According to r2SCAN, Sc6Pd5Ge (#71) has a Vzz at the Ge nucleus of 1.68 ×10²¹ V/m², an EFG asymmetry parameter η at the Ge site of 0.73, a size of the Ge NMR quadrupolar coupling CQ of 7.97 MHz and a highest Ge NQR frequency of 1.27 MHz. At the r2SCAN level, Pd3InSb2 (P21/m) shows a ρλ along the worst axis of 28.3 ×10⁻¹⁶ Ω m². At the r2SCAN level, AgRu(PO4)2 (#12) shows a magnetic moment of 0.00 μB/atom. At the r2SCAN level, PdCuIn4 (#123) shows an interband imaginary permittivity ε″ at 0.5 eV of 68, an interband imaginary permittivity ε″ at 0.75 eV of 58, an interband imaginary permittivity ε″ at 1 eV of 26, an interband imaginary permittivity ε″ at 1.25 eV of 16, an interband imaginary permittivity ε″ at 1.5 eV of 14 and an interband imaginary permittivity ε″ at 2 eV of 20.